First-principles data

According to HSE06, Ni migration by the interstitial mechanism in HfO2 (Pca21) (polar orthorhombic, charge +2, unpaired electrons: 2) has a migration barrier (along [0 0 1]) of 2.41 eV.

At the r2SCAN level, the point defect Va_Co^0 in tetragonal Sc2CoIn (P4/mmm, #123) (at the Co-rich extreme) shows a unrelaxed formation energy of 1.36 eV and a change of net moment of -2 μB.

According to r2SCAN, the (110) surface of CaAu4Si2 (Cmmm) (ending in Ca over Au) has a work function of 2.91 eV.

At the r2SCAN level, the random-alloy phase of LaCu0.625Al0.375O3 (R-3c, #167) (remark: The cell didn't keep the structure that is given, since the atoms of one kind of site moved 0.09 Å together, so its values are those of a distorted form) shows a mean lengths of the given structures bonds (Cu–O) of 1.95 Å and a mean lengths of the given structures bonds (Al–O) of 1.91 Å.

At the PBE0 level, Hf on In's site next to a vacancy of In in InGaZnO4 (P2/m) (an ordered alloy) (remark: the host may rearrange around Hf_In–v_In(+1); Hf_In–v_In can rearrange into a lower defect) shows a transition level above valence band (+1/-1) of 1.50 eV.

At the HSE06 level, the (010) surface of BaAg2SnSe4 (I222) (ending in 2 Se over BaAg2Sn, from the bulk band edges) shows an electron affinity of 4.19 eV.

According to r2SCAN+U, a (100) slab of tetragonal TiNbO4 (I41md, #109) (O termination above TiNbO2, from the bulk band edges) has an ionization energy of 5.14 eV.

At the r2SCAN level, a (010) slab of orthorhombic Ti3VC3 (Cmcm, #63) (V termination above Ti2C3) shows a surface energy of 1.88 J/m2.